According to GGA-PBE, In2PAs (space group R3m, No. 160) has a lattice parameter a of 4.292 Å, a cell length c of 21.05 Å, a ρ of 4.977 g/cc and a ⟨dNN⟩ of 2.607 Å. According to GGA-PBEsol, PtAgCuAl (space group Pmmm, No. 47) has a DOS within ~0.2 eV of EF of 0.370 states/eV per atom and an average electron speed at the Fermi level of 6.966 10⁵ m/s. According to r2SCAN meta-GGA, BaZrO2Se (space group P4/mmm) has a minimum optical phonon frequency ω_min at the Γ point (imaginary modes negative) of -158.6 cm-1. According to PET-MAD-S 1.6 (machine-learned potential), In3Ga2N5 (space group C2/m, No. 12) has a formation energy per atom of 0.0 eV per atom. According to GGA-PBEsol, Y2SiGeO7 (space group Cm) (-1% uniaxial strain along [010]) (remark: doubtful) has a directional harmonic mean hole mass ⟨1/mh*⟩⁻¹ of 2.701 m0. According to HSE06@PBE, K2AgBi (space group Cmcm) has a calculated min. direct gap of 1.469 eV. According to DFT-LDA, Sr3ZrTi2O9 (space group Cmmm) has a minimum optical phonon frequency ω_min at the Γ point (imaginary modes negative) of -179.0 cm-1. According to PET-OMAD-S (machine-learned potential), rock salt ZrN (space group Fm-3m, No. 225) has an energy per atom referenced to the P63/mmc structure of -38.16 meV/atom.